Computed values

ordered AlP0.25As0.75 (space group R3m) by LDA (remark: doubtful: it includes the strain energy of another functional's geometry) → E_form -0.5 eV/atom